Simulation summary

We ran HSE06 on Sn interstitial migration in sinoite (Si$_{2}$N$_{2}$O) (path: the lowest for long-range travel along one line, charge +2) (remark: not checked against measurements) and found that its activation energy for migration is 0.96 eV, its pressure derivative of the migration barrier, dE_m/dP is 1.8 Å3, its ∂E$_{m}$/∂ε$_{biax}$ in the (001) plane, tensile strain positive is -29 meV/% and its strain coefficient of the migration energy under uniaxial tension along [100] is 24 meV/%. When C at the N position complexed with a H interstitial defect in wurtzite AlN in P6$_{3}$mc (charge -1, spin 1/2, about Cs symmetry, nucleus: Al with 4 N at 1.90 to 1.93 Å and 1 H at 2.10 Å, 2.1 Å from the atom with the most spin, mean of 2 alike) is calculated with DD-PBE0 on HSE06 geometries (remark: this charge is never the stable one), the ²⁷Al quadrupolar coupling constant is 2.61 MHz and the Voronoi atomic spin population ρ is 0.017 electrons. When CCHCHCHO adsorbed on the Mo(321) surface is calculated with optB88-vdW//rev-vdW-DF2 (remark: the same calculation in rev-vdW-DF2 missed its lab check), the formation energy relative to CH$_{4}$(g), H$_{2}$O(g) and H$_{2}$(g) is 2.36 eV. When the band of the O-H stretch of OH bonded to three Zn (one mode per cell) at the reacting site after the step O-H* + SiMe3(NMe2) → O-SiMe3* + HNMe2 on hydroxyl-covered wurtzite-type ZnO(0001) with 5.6 bridged OH groups per nm² (slab model with a cell area of 1.1 nm²) is calculated with rev-vdW-DF2 (remark: not checked against measurements; the slab has an unscreened polarization field; the product may have lower forms), the absolute IR intensity A per cell (E-field perpendicular to the surface) is 13 km/mol. When a free-standing (110) film of 8 cation layers cut from cubic (Fm-3m) HfO2 (with 2 H2O taken up on each face per 36 Å² cell) is calculated with one-shot HSE06 on r2SCAN+rVV10 orbitals and geometries (remark: the same calculation in r2SCAN+rVV10 missed its lab check; the film left that phase as it relaxed, and what it became depends on the search; rough, as the bare film leaves this phase), the adsorption energy per H$_{2}$O relative to the bare film (negative if favorable) is -1.807 eV. When a H interstitial defect complexed with an O interstitial in α-quartz SiO$_{2}$ in P3$_{2}$21 (charge 0, spin 1/2, about C1 symmetry, nucleus: Si with 5 O at 1.63 to 1.95 Å, 1.95 Å from the atom with the most spin) is calculated with DD-PBE0 on HSE06 geometries (remark: the isotropic part lacks core polarization), the ²⁹Si isotropic hyperfine coupling constant is 26.4 MHz and the ²⁹Si anisotropic HFCC A$_{aniso}$ (A∥ = A$_{iso}$ + 2A_aniso) is -0.84 MHz. We ran r2SCAN on an O atom (bonded to 2 Ga and 1 Zn; 3.25 Å from the defect) at an O vacancy holding one H (charge -1; as H on metal; the missing O was bonded to 1 In, 1 Ga and 1 Zn; nearest metals Zn at 1.5 Å, Ga at 2.0 Å, In at 2.8 Å, In at 3.2 Å and Ga at 3.3 Å) in amorphous InGaZnO4 (cooled at 270 K/ps) (remark: such values missed their lab check; a learned potential made the glass; it may ionize in a larger cell; metals trap two of the electrons, and in HSE06 such forms are almost never as stable as charge +1) and found that its ¹⁷O QCC (C_Q) is 5.41 MHz and its quadrupolar asymmetry is 0.78. When the reaction CH$_{3}$C(O)NCH$_{2}$* + O* → CH$_{3}$C(O)NCH* + OH* on the Rh(111) surface is calculated with optB88-vdW//rev-vdW-DF2 (remark: not checked against measurements), the reaction energy relative to isolated adsorbed species, without coadsorbate interactions is 0.45 eV. We ran optB88-vdW//r2SCAN+rVV10 on the reaction Ru(CO)3(tmm·H)* + H2 → RuH(CO)3(tmm·H)* + H* (with that H on an atom that held the fragment) on β-Si3N4(0001) with 6.0 OH and 6.0 NH per nm², carrying the product of O-H* + Ru(tmm)(CO)3 → O-Ru(CO)3(tmm·H)* (1.50 nm² periodic slab model) (remark: not checked against measurements; the slab has a lower form) and found that its activation barrier from the adsorbed state is 0.99 eV, its apparent barrier (transition state vs. separated reactants) is 0.88 eV and its reaction energy to the adsorbed products, relative to the separated reactants is 0.21 eV. We ran r2SCAN + Boltzmann transport with a constant relaxation time on hexagonal Li$_{2}$Ca (r2SCAN-optimized geometry) (remark: this method missed its lab check on Hall coefficients for a constant mean free path; a component's sign depends on the scattering that is assumed) and found that its ordinary low-field Hall coefficient R$_{H}$ for B ∥ a at 295 K (negative for electrons) is -2.70 ×10⁻¹⁰ m³/C, its ordinary Hall resistivity per unit field ρ$_{H}$/B at 295 K for weak B along c (negative for electron-like conduction) is -2.71 ×10⁻¹⁰ m³/C and its direction-averaged ordinary low-field Hall coefficient R$_{H}$ at 295 K (negative for electrons) is -2.70 ×10⁻¹⁰ m³/C. When a free-standing (001) film of 6 cation layers cut from anatase (I41/amd) TiO2 (2×2 cell, with 3 HCl taken up on each face per 57 Å² cell) is calculated with r2SCAN on r2SCAN+rVV10 geometries (remark: not checked against measurements; sensitive to the arrangement of H), the absolute electrostatic potential energy difference between the vacuum regions on either side of the slab is 0.04 eV. When H(ads) on Ru(0001) predosed with O to 12.6 atoms per nm² (periodic surface cell of 1.59 square nanometres) is calculated with r2SCAN+rVV10//rev-vdW-DF2 (remark: the same calculation in rev-vdW-DF2 missed its lab check on clean surfaces), the reaction energy of formation from gaseous H$_{2}$ is -0.24 eV. We ran rev-vdW-DF2 on the band of the Si-H stretch of SiH bonded to three Si (3 modes per cell) at the reacting site before the step Si-H* + SiMe3(NMe2) → Si-SiMe3* + HNMe2 on H-terminated Si(110) (one H per surface Si atom) (slab model with a cell area of 1.3 nm²) (remark: not checked against measurements) and found that its absolute IR intensity A per cell (E-field perpendicular to the surface) is 28 km/mol. When an In atom (neighbours O at 2.02, 2.14, 2.16, 2.20 and 2.24 Å; nearest metal Zn at 2.99 Å; 2.41 Å from the defect) at an O vacancy (charge +1; the missing O was bonded to 4 In; nearest metals In at 2.2 Å, In at 2.3 Å, In at 2.4 Å, In at 2.5 Å and In at 3.2 Å) in amorphous multicomponent oxide with In, Ga and Zn cations in a mole ratio of 4:2:3 is calculated with HSE06 on r2SCAN geometries (remark: a learned potential made the glass; it may ionize in a larger cell; this form is never the stable one in HSE06), the s-like net spin within the atom's PAW radius is 0.022 electrons, the atomic p spin population (PAW sphere) is 0.013 electrons and the d spin density integrated over the atom's PAW sphere is 0.004 electrons. We ran ωB97X-D3(BJ) on gaseous BHCl⁺ (singlet, cation of: chlorohydridoboron) and found that its ZPE is 0.338 eV. We ran PBEsol on orthorhombic Ti$_{3}$B$_{4}$ in Immm (r2SCAN-relaxed structure, a < b < c) and found that its ballistic conductance per unit area across the (001) plane is 0.410 ×10¹⁵ S/m², its ballistic conductance per unit area across the (100) plane is 0.723 ×10¹⁵ S/m², its ballistic conductance per unit area across the (010) plane is 0.425 ×10¹⁵ S/m², its ballistic conductance per unit area across the (110) plane is 0.623 ×10¹⁵ S/m², its ballistic conductance per unit area across the (101) plane is 0.713 ×10¹⁵ S/m² and its ballistic conductance per unit area across the (011) plane is 0.429 ×10¹⁵ S/m².